## cubic RhV15 (Pm-3m, no. 221), Ti_{V} center (site 4 of 4), 1 out of 30
PET-MAD-S 1.6 (machine-learned potential) results
energy of substitution: 0.18 eV

## L12 ZrAl3 (Pm-3m), (111) surface, 7.1 Å film
PET-OMat-S (machine-learned potential) results
γ_surf: 1.15 J/m^2

## tetragonal Cu3Ni (I4/mmm, no. 139), (100) slab, 3.6 Å thick
r²SCAN+rVV10 results
density of states N(E) averaged over approximately E_F ± 0.2 eV: 0.730 states/eV per atom

## tetragonal In5Pt (I4/mcm, no. 140)
BEEF-vdW results
density of states N(E) averaged over approximately E_F ± 0.4 eV: 0.295 states/eV per atom

## triclinic SbBrCl3 (P1, no. 1), neutral Va_{Cl} center (site 4 of 6), 30-site supercell
r²SCAN+D3(BJ) results
average nearest-neighbor outward relaxation at the defect site: 0.918 Å
max. displacement of host atoms: 0.980 Å

## monoclinic GaEu (C2/m, no. 12), (001) slab, 15.7 Å thick
HISS results
magnetization M: 3.60 μB per atom

## Sc3RuAl3Sn2 (P-62m)
vdW-DF-cx results
remark: doubtful: it includes the strain energy of another functional's geometry
enthalpy of formation: -0.65 eV atom⁻¹

## triclinic Pt5NiPd2Fe2 (P1, no. 1)
PBEsol results
density of states N(E) averaged over approximately E_F ± 0.4 eV: 0.988 states/eV per atom
DOS spin polarization near E_F: -23.39 %
largest local spin magnetic moment μ_spin: 3.093 μ_B
mixing energy relative to FePdNi3 and FePdPt3 in the P-1 structure: -12.29 meV/atom

## rutile SnO2 (P42/mnm), Be substituting for Sn, 1 in 16
HSE06 results
remark: doubtful: two programs disagree under PBEsol
calculated maximum bandgap in the neighbourhood of the Fermi energy: 1.931 eV
total spin magnetic moment of the cell: 2 μ_B
largest local spin magnetic moment μ_spin: 0.852 μ_B
measured: undoped SnO2 (P42/mnm): band gap 3.47 eV (298 K)

## In6Al7 (R-3m)
HISS results
remark: doubtful
density of states N(E) averaged over approximately E_F ± 0.4 eV: 0.333 states/eV per atom

## tetragonal Fe3Ta2La (P4/mmm, no. 123), (110) slab, 8.6 Å thick
r²SCAN results
slab thickness between the outermost nuclei: 8.009 Å

## tetragonal Ta5Ti2 (I4/mmm, no. 139), neutral Va_{Ti} center, tantalum-rich, 35 atoms/cell
HSE06 results
remark: doubtful: it includes the strain energy of another functional's geometry
defect formation enthalpy ΔH_f: 0.46 eV

## orthorhombic BiCa2KO5 (Immm, no. 71)
r²SCAN+D4 results
cell volume per atom: 15.3 Å^3/atom

## orthorhombic Cu3AsTe4 (Pmn2_1, no. 31), Sb_{As} center, 1 out of 4
r²SCAN results
energy of substitution: -0.16 eV

## tetragonal Co2RhFe (I-4m2, no. 119), Ni_{Rh} center, 1 out of 8
PBEsol results
energy of substitution: -0.25 eV

## Sr2CaI6 (C2/m), sheet, 2 layers
vdW-DF2 results
calculated smallest direct gap: 4.011 eV